Simulation summary

## SrPbTi2O6 (Amm2)
r2SCAN results
electron effective mass: 0.90 m_e

## Mn$_{4}$Ta$_{2}$O$_{9}$ (Cc)
r2SCAN+U results
electron effective mass: 5.00 m_e